First-principles data

formula	symmetry	theory	result
ZrAs2	Pnma	r2SCAN+rVV10	flat-surface absorptance averaged over the solar spectrum 48 %; localised surface plasmon Q factor (−ε_1/ε_2) for 633 nm light 0.00; R at 633 nm 49 %; visible light transmission (VLT) at 10 nm film thickness 19 %; reflectance difference between polarizations at 633 nm 1 points
SbSeI	P3m1	r2SCAN meta-GGA	ε_∞ 11.22
NaCaIBr2	Cmcm	r2SCAN+rVV10, averaged at 300 K	average effective mass of holes 1.02 m0
rhombohedral Pb1 S4 Sb2	R-3m, No. 166	rev-vdW-DF2	ΔH_f -0.35 eV per atom
hexagonal lutetium gold oxide (LuAuO2)	P63/mmc, No. 194	r2SCAN meta-GGA	mass density 10.74 g/cm3; E_compound − E_competing phases 57 meV/atom; cohesive energy E_c 5.78 eV per atom
NiAs-type PtBi	P63/mmc, No. 194	r2SCAN meta-GGA	hyperbolic bandwidth 0.00 eV; chroma C* 8; CIELAB lightness 86; a* (CIE 1976 L*a*b*) 0.00; b* 8; lowest plasma energy ħω_p over all polarisations 6.55 eV
rhombohedral Bi1 Mg1 Po1	R-3m, No. 166	HSE06 with spin-orbit coupling	E_g (HSE06+SOC) 0.00 eV; HSE06 topological band gap 0.00 eV
monoclinic lead platinum selenide (Pb3Pt7Se12)	Cm, No. 8	HSE06 with spin-orbit coupling	HSE06+SOC band gap 1.05 eV; HSE06 spin splitting at the valence band maximum 36 meV; conduction-band-edge spin splitting calculated with HSE06 13 meV; linear spin-splitting coefficient at the conduction band minimum (HSE06) 0.31 eV Å; relative weight of the Rashba component in the HSE06 conduction-band-edge spin texture 100 %; single-axis share of the spin texture at the conduction band minimum in HSE06 53 %